compound & symmetry & system & functional & remark & result \\
\hline
corundum-type Mg4Ta2O9 & P-3c1 & Cl on O's site, site 12g at 0.03 0.35 0.92 & r²SCAN with HSE06 band edges & - & (+/0) level relative to the valence band maximum 4.95 eV; (+/0) level's depth below the conduction band minimum 1.01 eV; (0/-) level relative to the valence band maximum 5.34 eV; (0/-) level's depth below the conduction band minimum 0.61 eV \\
Cu$_2$InGaS$_4$ & I$\bar{4}$ & H$_{i}$ defect & HSE06 & - & (+/-) level relative to the valence band maximum 1.30 eV; (+/-) level's depth below the conduction band minimum 0.37 eV \\
rutile GeO$_2$ & - & Ga$_{Ge}$–N$_{O}$ center & HSE06 & - & (-/2-) level relative to the valence band maximum 2.91 eV; (-/2-) level's depth below the conduction band minimum 0.83 eV \\
K3(CO3)F & R-3c & O vacancy & r²SCAN with HSE06 band edges & further charges may be stable & (2+/+) level relative to the valence band maximum 0.83 eV; (2+/+) level's depth below the conduction band minimum 5.04 eV; (+/0) level relative to the valence band maximum 2.38 eV; (+/0) level's depth below the conduction band minimum 3.50 eV \\
CaMgSi & Pnma & Mg vacancy & HSE06 & - & (0/-) level relative to the valence band maximum 0.00 eV; (0/-) level's depth below the conduction band minimum 0.29 eV; (-/2-) level relative to the valence band maximum 0.03 eV; (-/2-) level's depth below the conduction band minimum 0.27 eV \\
SnPO$_3$F & P2$_1$/c & Sn$_{i}$ defect & r²SCAN+rVV10 with HSE06 band edges & - & (4+/2+) level relative to the valence band maximum 0.55 eV; (4+/2+) level's depth below the conduction band minimum 3.91 eV; (2+/0) level relative to the valence band maximum 2.12 eV; (2+/0) level's depth below the conduction band minimum 2.33 eV; (0/-) level relative to the valence band maximum 2.95 eV; (0/-) level's depth below the conduction band minimum 1.51 eV \\
KZn4P3 & R-3m & interstitial K & r²SCAN with HSE06 band edges & further charges may be stable & (+/0) level relative to the valence band maximum 1.05 eV; (+/0) level's depth below the conduction band minimum 0.15 eV \\
Ba2Y2O5 & C2/m & K on Ba's site & DD-RSH-CAM & - & (+/0) level relative to the valence band maximum 1.58 eV; (+/0) level's depth below the conduction band minimum 4.14 eV; (0/-) level relative to the valence band maximum 1.86 eV; (0/-) level's depth below the conduction band minimum 3.85 eV \\
Na$_2$AuSb & Cmcm & Ba$_{Au}$ defect & HSE06 & further charges may be stable & (+/0) level relative to the valence band maximum 0.67 eV; (+/0) level's depth below the conduction band minimum 0.00 eV \\
double perovskite La$_2$MgTiO$_6$ & - & Al$_{Mg}$ defect & r²SCAN with HSE06 band edges & further charges may be stable & (+/0) level relative to the valence band maximum 4.39 eV; (+/0) level's depth below the conduction band minimum 0.55 eV \\
GaN & - & N$_{Ga}$ defect & DD-RSH-CAM & - & (2+/+) level relative to the valence band maximum 1.17 eV; (2+/+) level's depth below the conduction band minimum 2.46 eV; (+/0) level relative to the valence band maximum 2.54 eV; (+/0) level's depth below the conduction band minimum 1.09 eV \\
Li$_3$P$_7$ & P2$_1$2$_1$2$_1$ & Si$_{P}$ defect, site 4a: 0.03 0.94 0.57 & r²SCAN with HSE06 band edges & further charges may be stable & (0/-) level relative to the valence band maximum 0.62 eV; (0/-) level's depth below the conduction band minimum 1.92 eV \\